Compound, Space group, Case, Method, Result
Zn5Mn2, -, "(001) film, thickness ≈ 10 Å, indexed as {11-23} in the underlying hexagonal cell, Fe substituted for the outermost Mn", r2SCAN meta-GGA, DOS within ~0.2 eV of EF 0.405 states/eV per atom; degree of spin polarisation around EF -27.59 %; highest spin moment of any atom 3.859 μB
AlGa2Hf2, "Fdd2, orthorhombic", -, BLYP, DOS within ~0.2 eV of EF 0.520 states/eV per atom